HSE06 on HSE06+D3(BJ) geometries predicts that a Hf atom (bonded to 6 O at 1.97 to 2.48 Å; 4.8 Å from the defect's centre; 3.5 Å into the amorphous HfO2 from the interface) at an O vacancy with added H (charge +3; 0.9 Å into the amorphous HfO2 from the interface) in a stack of 1L WSe$_2$ covered by amorphous HfO$_2$ (remark: one small model of the interface; includes a wider rearrangement of the stack; an unsure alignment; atoms move off their sites; the passivant doesn't stay bonded at the defect) has an intrinsic-atomic-orbital (IAO) charge of Hf (ground state) of 1.55 e.
RPBE on rescaled PBEsol geometries gives adsorbed H* on the (111) facet of Al (space group Fm-3m) (unreconstructed stepped (332) slab, type-B close-packed step edge with a triangular microfacet, terraces 13.1 Å across, 8.5 Å of step per H atom) (remark: the same calculation in r2SCAN+rVV10 missed its lab check) a binding energy to the step (from its best terrace site to its best step site, positive if it gathers at steps) of 0.30 eV, a change in the step energy per length (on moving the H from the terrace to the step) of -34 meV/Å, a log10 of the ratio of its best step site's occupancy to its best terrace site's (dilute Boltzmann estimate at 25 °C) of 5.0, a log10 of the ratio of its best step site's occupancy to its best terrace site's (dilute Boltzmann estimate at 200 °C) of 3.2 and a log10 of the ratio of its best step site's occupancy to its best terrace site's (dilute Boltzmann estimate at 400 °C) of 2.2.
rev-vdW-DF2 predicts that the reaction Rh(CH2CHCH2)(CO)* → Rh(CH2CHCH2)* + CO* on Si-terminated MnP-type RhSi(011) (axes b < a < c) precovered with 15.2 Si per nm² (1.58 nm² cell) (remark: this method missed its lab check on clean surfaces' barriers; the surface itself rearranges; the clean surface's value is doubtful) has an energy of the transition state less that on the clean surface, both relative to the gas of -0.66 eV.
ωB97X-D3(BJ) gives gaseous CoCp(NCMe)⁻ (doublet, anion of: (acetonitrile)(cyclopentadienyl)cobalt) a shortest Co-C distance (center to ligand) of 2.141 Å, a longest Co-C distance (center to ligand) of 2.173 Å, a Co-N distance of 1.902 Å and a Cp-Co-N angle of 157 degrees.